Simulation summary

Crystal; Symmetry; Functional; Remark; Result
ScSn2; I4_1/amd, No. 141; r²SCAN; metallic, and in good metals electrons carry most of the heat; "electronic contribution to the thermal conductivity at 300 K (Wiedemann–Franz law) 24 W m-1 K-1; Pugh's ratio B/G 1.78; speed of sound (longitudinal) 4.25 km/s; transverse acoustic velocity 2.41 km/s; average speed of sound 2.68 km/s; Debye temperature θ_D 278 K; theoretical minimum κ_L 0.61 W m-1 K-1"
Ti2V2Mo; C2/m, No. 12; r²SCAN; -; "G-modulus 42.2 GPa; Young's modulus 114 GPa; transverse contraction ratio 0.35; density 6.39 g/cm³; modulus of hydrostatic compression 128 GPa; universal elastic anisotropy index 1.8"
MgSO4·5H2O; P-1, No. 2; r2SCAN+rVV10; -; "EFG V_zz (S) 0.77 ×10²¹ V/m²; asymmetry parameter η of the S EFG tensor 0.79; magnitude of C_Q(S) 1.30 MHz; highest S NQR frequency 0.713 MHz"
TaCoZn2; P4mm, No. 99; r²SCAN; -; "real part ε_1 of the complex permittivity for 633 nm light 2.3; imaginary part of the dielectric constant at a wavelength of 633 nm 22"
SrPbCdO4; P2/m, No. 10; r²SCAN; -; "convex hull distance ΔE_hull 23 meV/atom; cohesive energy 4.15 eV/atom; density 7.71 g/cm³; SOC-corrected formation energy -1.681 eV/atom"
LiNbO3; C2/c, No. 15; r²SCAN; -; "conduction-band density-of-states effective mass 8.4 m_0; effective density of states for electrons at T = 300 K 6.1e+20 cm⁻³; splitting between the lowest and second-lowest conduction bands 0.00 eV; valence-band hole effective mass 3.5 m_0; hole DOS effective mass 7.2 m_0; effective density of states in the valence band at 300 K 4.8e+20 cm⁻³"
Rb2BiMoO4(PO4); Ibca; r2SCAN shifted to the HSE06 gap; -; "long-wavelength limit of the optical refractive index n_∞ 1.82; ion-clamped dielectric constant 3.30; index of refraction at 589 nm 1.85; long-wavelength birefringence 0.029; Δn at 589 nm 0.029; Abbe value 31"
ZnGa2Te2S2; P1, No. 1; r2SCAN+rVV10; -; "elastic constant C45 -0.5 GPa; elastic constant C46 1.1 GPa; elastic constant C56 0.2 GPa"